binary-encounter-Bethe (BEB) theory on G0W0 levels//ωB97X-D3(BJ) predicts that gaseous Ru(CO)3(PH3) (name: tricarbonyl(phosphine)ruthenium) (remark: not checked against measurements) has a total electron-impact ionization cross section at 50 eV of 19.4 Å², a total electron-impact ionization cross section at 70 eV of 20.7 Å², a total electron-impact ionization cross section at 100 eV of 20.5 Å², a total electron-impact ionization cross section at 200 eV of 16.7 Å², a total electron-impact ionization cross section at 500 eV of 10.1 Å² and a total electron-impact ionization cross section at 1000 eV of 6.17 Å².